With SevenNet-l3i5 (machine-learned potential), we obtain for Cs$_{2}$HgPBr$_{6}$ in P4/mmm an elastic constant C44 of 8.26 GPa, a Poisson's ratio (Hill average) of 0.299, a longitudinal speed of sound in a polycrystal of 2.900 km/s, a transverse speed of sound in a polycrystal of 1.552 km/s and an elastic Debye temperature of 158.5 K.